Calculated properties

| Compound | System | Functional | Remark | Ground-state Bader charge of Hf [e] | Final-state Bader charge of Hf, including the core-hole charge [e] |
|---|---|---|---|---|---|
| aminated (001) surface of monoclinic HfO<sub>2</sub> with 3.8 bridging NH<sub>2</sub> and 3.8 bridging OH groups per nm² | surface Hf atom (bonded to 5 O and N, and to F of the adsorbate; 1.1 Å below the adsorbate-free surface's top heavy atom; Hf-O 2.02 to 2.31 Å, Hf-N 2.23 Å, Hf-adsorbate F 2.01 Å) beside reacted ClF3 (split into ClF (with no bond to the surface) and 2 × F (on Hf)), coverage 0.95 per nm² | r2SCAN on r2SCAN+rVV10 geometries | the surface is metastable, as it has a lower form; other products may be lower | 2.65 | 2.81 |